First-principles data

formula  symmetry  system  functional  remark  result
N vacancy near the Si3N4/polar-Al0.25Ga0.75N interfaces  -  1.2 Å into the amorphous Si3N4 from interface 1, the metal face, (0001), of Al0.25Ga0.75N against Si3N4, total charge +2, reaction: H in the N vacancy → the vacancy + H on a nearby anion  r²SCAN  one path at one site in one model; a higher saddle may be missing; more than one step, with one saddle converged; the products have a lower arrangement; not checked against measurements  reverse barrier 2.40 eV
cubic C  Fd-3m  B_i center  HSE  a lower state may be missing; the guest may have taken a host atom's site; this method missed its lab check on levels  ZPL energy for electron capture by the 0 charge state 2.74 eV; d_FC (electron capture, initial charge state 0) 0.28 eV; mean energy of the phonons coupled to electron capture by a center of charge 0 116 meV; lower-bound Huang-Rhys factor for capture of an electron by the defect with charge 0 2.4; classical electron capture barrier ΔE_b (initial charge 0) 5.30 eV; emission maximum assuming radiative electron capture by a center of charge 0 2.46 eV
vacancy of Se in free-standing monolayer PdSe2 (pentagonal)  -  -  dielectric-dependent range-separated hybrid r2SCAN  a charge is only barely stable; such values missed their lab check  transition level ε(2-/1-) measured from the VBM 2.74 eV; transition level ε(2-/1-) measured down from the CBM 0.06 eV; ε(-1/-2) vs. vacuum -3.56 eV
N occupying the oxygen site in a-InGaZnO4 cooled from the melt at 3 K/ps  -  at an O site with original bond lengths of 1.84 and 1.86 Å (Ga–O) and 2.20 Å (In–O)  DD-PBE0  a learned potential made the glass; not checked against measurements, and a related check on crystals missed; a single hole may be bound too weakly; one site in one model; includes a lasting rearrangement of the glass  transition level ε(0/1+) measured down from the CBM 1.71 eV; transition level ε(0/1+) measured from the VBM 1.97 eV
amorphous InGaO_x (In/Ga = 1/2)  -  O atom (bonded to 1 In and 2 Ga; 2.54 Å from the defect) at an O vacancy holding one H (charge -1; as H on metal; the missing O was bonded to 1 In and 3 Ga; nearest metals In at 2.0 Å, Ga at 2.1 Å, Ga at 2.2 Å, Ga at 2.4 Å and Ga at 3.2 Å)  r²SCAN  not checked against measurements; a learned potential made the glass; metals trap two of the electrons, and in HSE06 such forms are almost never as stable as charge +1; without the cell's charged background, about 0.2 eV higher per unit of positive charge; with the core hole its sign may differ  ΔE_B(O 1s, initial state) with respect to the pristine-film O average 0.07 eV; initial-state ΔBE(O 1s) vs. the same atom without the defect -0.40 eV
NH2 on Mo(110) with 2.7 preadsorbed N(CH3)2 per nm²  -  lateral cell area: 1.12 nm²  RPBE//rev-vdW-DF2  the same calculation in rev-vdW-DF2 missed its lab check on clean surfaces  formation energy relative to NH3(g) and H2(g) -0.69 eV; weakening of adsorption relative to the clean surface (positive if weaker) 0.04 eV
LiPd  P-6m2  averaged over orientations, single crystal with fully diffuse surfaces  r2SCAN + a Boltzmann size-effect model  not checked against measurements; its bulk resistivity comes from a calculation that missed its lab check  electrical resistivity at T = 295 K for a square cross-section interconnect line with 5 nm width 41.7 μΩ cm; electrical resistivity at T = 295 K for a square cross-section interconnect line with 10 nm width 23.2 μΩ cm; electrical resistivity at T = 295 K for a square cross-section interconnect line with 20 nm width 13.8 μΩ cm; electrical resistivity at T = 295 K for a square cross-section interconnect line with 50 nm width 8.07 μΩ cm
bare Ru(0001) slab  -  reaction [C4H9S]* + Ru(PhEt)(Et-chd) → [C4H9S]Ru(PhEt)* + Et-chd (Ru(PhEt)(Et-chd) = (1-ethyl-1,4-cyclohexadiene)(ethylbenzene)ruthenium) at a full inhibitor layer of butanethiol (bound by BuSH → C4H9S* + ½ H2; 5.7 per nm²), slab cell with a surface area of 1.57 nm²  r2SCAN+rVV10  not checked against measurements; from a constrained structure, not a true saddle; its electronic state is in doubt  ΔE_TS (vs. separated reactants) 6.49 eV; activation energy E_a referenced to the adsorbed state 7.06 eV